Compound  Case  Theory  Remark  Vertical PL energy, conduction band electron captured by the defect at q = 0 [eV]  Vertical defect-to-conduction-band transition energy, initial charge -1 [eV]
m-HfO$_{2}$  Sn$_{Hf}$-Ta$_{Hf}$ associate, μ$_{tot}$(q = 0) = 1 μB, μ$_{tot}$(q = -1) = 0 μB  HSE06  one charge is never the lowest (negative U); such energies were too low in their lab check  0.63  2.80